Computed values

At the PBE level, tetragonal KCoO<sub>2</sub> (space group I-4, #82) shows a max. atomic spin moment m<sub>s</sub> of 2.172 Bohr magnetons.

At the PBE level, hexagonal LaCeBr<sub>6</sub> (space group P-6, #174) shows a max. atomic spin moment m<sub>s</sub> of 0.957 Bohr magnetons.

At the PBE level, orthorhombic AuFeOTe (space group Cmme, #67) ((001)-plane biaxial strain: -2.25%, cell clamped out of plane) shows a max. atomic spin moment m<sub>s</sub> of 3.074 Bohr magnetons, an E(ε) − E(0) of 11.35 meV per atom and a mean in-plane normal stress in the tension-positive convention of -4.467 GPa.

At the PBE level, rhombohedral Mo<sub>6</sub>MnSe<sub>8</sub> (space group R-3, #148) shows a max. atomic spin moment m<sub>s</sub> of 4.568 Bohr magnetons.

At the PBE+U level, tetragonal Li<sub>3</sub>V<sub>8</sub>ZnO<sub>16</sub> (space group P-4m2, #115) shows a max. atomic spin moment m<sub>s</sub> of 1.650 Bohr magnetons.

According to PBE, tetragonal YFe<sub>9</sub>Sn<sub>4</sub> (space group I4/mcm, #140) has a max. atomic spin moment m<sub>s</sub> of 2.420 Bohr magnetons.

According to PBE+U, Na2TlFeF6 (space group P21/c) has a max. atomic spin moment m<sub>s</sub> of 4.420 Bohr magnetons.

At the r2SCAN level, hexagonal Cu<sub>2</sub>SbNi<sub>3</sub>O<sub>8</sub> (space group P6<sub>3</sub>mc, #186) shows a max. atomic spin moment m<sub>s</sub> of 1.490 Bohr magnetons.